Computed values

HSE06 hybrid DFT run on Pb5SnS6 (space group C2/m), neutral Pb vacancy (site 3 of 3), 36-atom cell, from the pure elements (remark: doubtful: it includes the strain energy of another functional's geometry) finished: formation energy = 1.9 eV
r²SCAN+D3(BJ) run on Ga₃In₅Se₅S₃ (space group No. 156), neutral vacancy on the Ga sublattice (site 1 of 3), 48-atom cell, from the pure elements finished: formation energy = 2.5 eV
DFT (PBEsol) run on Ir₂Ba₂BGe₂ (space group No. 12), neutral Ge antisite on the B site, 28-atom cell, from the pure elements finished: formation energy = 0.6 eV
MACE-MPA-0 (machine-learned potential) run on TiSi₃O₈ (space group No. 47), neutral vacancy on the Si sublattice (site 1 of 3), 36-atom cell, from the pure elements finished: formation energy = 13.2 eV
HSE06 hybrid DFT run on W₃ZrHf₂C₆ (space group No. 12), neutral vacancy on the W sublattice (site 2 of 2), 24-atom cell, from the pure elements (remark: doubtful: it includes the strain energy of another functional's geometry) finished: formation energy = 4.1 eV
HSE06 hybrid DFT run on Al₄PdIr₃La₂ (space group No. 115), neutral Pd antisite on the La site, 40-atom cell, from the pure elements (remark: doubtful: it includes the strain energy of another functional's geometry) finished: formation energy = 2.4 eV
HSE06 hybrid DFT run on Zn₄HgS₅ (space group No. 82), neutral vacancy on the S sublattice (next to 1 Hg and 3 Zn), 30-atom cell, from the pure elements (remark: doubtful: it includes the strain energy of another functional's geometry) finished: formation energy = 2.4 eV
DFT (PBEsol) run on NiSb2 (space group Pa-3), neutral Sb vacancy, 24-atom cell, Ni-rich finished: formation energy = 2.0 eV
HSE06 hybrid DFT run on BaKSb (space group No. 157), neutral vacancy on the K sublattice, 27-atom cell, from the pure elements (remark: doubtful: it includes the strain energy of another functional's geometry) finished: formation energy = 1.6 eV
PET-OMat-S (machine-learned potential) run on Zn₁₁NiY (space group No. 2), neutral Ni antisite on the Zn site (next to 1 Ni, 2 Y and 9 Zn), 26-atom cell, from the pure elements finished: formation energy = -0.2 eV
DFT-LDA run on Cu₇Au₅ (space group No. 12), neutral vacancy on the Cu sublattice (site 3 of 4), 36-atom cell, Cu-rich (remark: doubtful: it includes the strain energy of another functional's geometry) finished: formation energy = 1.5 eV
r²SCAN+D3(BJ)-ATM run on CuPdMgO₄ (space group No. 74), neutral vacancy on the Pd sublattice, 28-atom cell, from the pure elements finished: formation energy = 4.2 eV